lead monoxide (Fm-3m, #225)
functional: r2SCAN
B0: 100 GPa
expt.: PbO (phase not stated): bulk modulus = 23.1 GPa

V5Pd (P4/mmm)
functional: PET-OMAD-S (machine-learned potential)
B0: 183 GPa

cadmium iridium fluoride CdIrF6 (R-3, #148)
functional: PBEsol
B0: 24 GPa

Pb7SnS8 (Fm-3m)
functional: MACE-MPA-0 (machine-learned potential)
B0: 50 GPa

Xe (P63/mmc), at 1.5 GPa
functional: PET-OMat-S+D3(BJ) (machine-learned potential)
B0: 10 GPa
expt.: Xe (solid, Fm-3m) at ambient pressure: bulk modulus = 3.6 GPa (low-temperature solid)

tantalum tungsten titanium carbide Ta3WTi2C6 (P-3m1, #164)
functional: HSE06
B0: 332 GPa

RuNi3Cu4 (P-4m2)
functional: PET-OMat-S (machine-learned potential)
B0: 174 GPa

intermetallic Ba2Zn2Sn (C2/c, #15)
functional: r2SCAN
B0: 31 GPa